DFT results

[GGA-PBEsol] Mn3Cu [Pm-3m, cubic], cell parameters taken from Mn3Pt: electronic DOS in a window of about ±0.2 eV centered on the Fermi energy = 1.749 states/eV per atom, mean Fermi velocity ⟨vF⟩ = 1.982 10⁵ m/s, spin polarization P close to the Fermi level = 54.34 %, highest spin moment of any atom = 0.683 μB
[DD-r²SCANH] CH4 [I-43m], at 1.5 GPa: theoretical min. direct gap = 12.71 eV
[r²SCAN] Cu2HfBr6 [R-3, rhombohedral]: cell volume per atom = 28.0 Å^3/atom
[GGA-PBEsol] KMgP [P4/nmm, tetragonal]: average κL at 300 K = 4.223 W/m-K, κph(300 K) perpendicular to the c axis = 5.358 W/m-K, lattice thermal conductivity in the c direction at 300 K = 1.955 W/m-K, isotopically pure lattice thermal conductivity κ_pure at 300 K, averaged over x, y and z = 4.292 W/m-K
[r²SCAN] TaNbAsP [Pc, monoclinic] (remark: without LO-TO splitting): highest phonon wavenumber at q = 0 (without LO–TO splitting) = 376 cm⁻¹
[HSE] Ta2MoPd [P4/mmm, tetragonal]: C13 = 162.9 GPa, C33 = 315.1 GPa, C44 = 74.73 GPa, Poisson's ratio (Hill) = 0.348, polycrystalline P-wave velocity = 4.822 km/s, S-wave velocity of the polycrystalline material = 2.329 km/s
[GGA-PBEsol] LuScN2 [C2/m, monoclinic]: lowest zone-center optical phonon frequency (negative if imaginary) = 111.5 cm⁻¹
[r²SCAN] LiK2BiCl6 [R3]: lowest zone-center optical phonon frequency (negative if imaginary) = 13.38 cm⁻¹